Computed values

orthorhombic Al₂STe₂ (No. 44)
functional: rMGGAC
remark: doubtful
hole effective mass mh* harmonically averaged over directions: 0.753 m0

Bi3SbO2S4 (Cm)
functional: GGA-PBEsol
hole effective mass mh* harmonically averaged over directions: 1.890 m0

monoclinic MgAl₂Se₂Te₂ (No. 5)
functional: HSE03
remark: doubtful
hole effective mass mh* harmonically averaged over directions: 0.871 m0

rhombohedral barium silicofluoride (BaSiF₆) (No. 148)
functional: GGA-PBEsol
remark: doubtful
hole effective mass mh* harmonically averaged over directions: 3.700 m0

orthorhombic Al₄ZrGeS₁₀ (No. 38)
functional: TASK
hole effective mass mh* harmonically averaged over directions: 0.567 m0

orthorhombic Na₂FeC₅N₆H₄O₃ (No. 58), -1% biaxial strain in the (001) plane
functional: LDA
remark: doubtful
hole effective mass mh* harmonically averaged over directions: 5.303 m0

orthorhombic HfTi₂SiO₈ (No. 59)
functional: TPSS
hole effective mass mh* harmonically averaged over directions: 2.107 m0

magnesium iodide (MgI₂), free-standing 2D crystal
functional: WC
hole effective mass mh* harmonically averaged over directions: 0.612 m0

rhombohedral NaBrF₂ (No. 166), at 5 GPa
functional: LDA
hole effective mass mh* harmonically averaged over directions: 0.871 m0

BaMg2P2O8 (P-3), -1% biaxial strain in the (0001) plane
functional: r²SCAN
remark: doubtful
hole effective mass mh* harmonically averaged over directions: 8.610 m0

Mg2CdZnTe4 (I-42m), +2% biaxial strain in the (001) plane, other dimensions held
functional: GGA-PBEsol
hole effective mass mh* harmonically averaged over directions: 0.365 m0
strain energy Es: 6.439 meV per atom
average of the two in-plane principal stresses (tension taken as positive): 1.613 GPa

tetragonal Na₂CdSiS₄ (No. 121)
functional: r²SCAN
hole effective mass mh* harmonically averaged over directions: 1.344 m0
VRH shear modulus G: 8.74 GPa
Young's modulus (Voigt–Reuss–Hill average): 24.52 GPa
second-order elastic constant C11: 53.24 GPa
second-order elastic constant C12: 42.38 GPa

Pb₂SeTe, free-standing 2D crystal, on the lattice of Sn2SeTe
functional: LDA
hole effective mass mh* harmonically averaged over directions: 0.088 m0

monoclinic SrPb₅Te₆ (No. 12), -1.5% biaxial strain in the (001) plane
functional: HSE06
remark: doubtful
hole effective mass mh* harmonically averaged over directions: 0.345 m0

monoclinic Mg₂Cd₂HgTe₅ (No. 8), -1% biaxial strain in the (001) plane
functional: r²SCAN
hole effective mass mh* harmonically averaged over directions: 0.288 m0
strain energy Es: 1.157 meV per atom
average of the two in-plane principal stresses (tension taken as positive): -0.501 GPa

Rb2Na2Pb4SbAs3 (Cm), +2% biaxial strain in the (001) plane
functional: r²SCAN
hole effective mass mh* harmonically averaged over directions: 0.409 m0
strain energy Es: 3.592 meV per atom
average of the two in-plane principal stresses (tension taken as positive): 0.832 GPa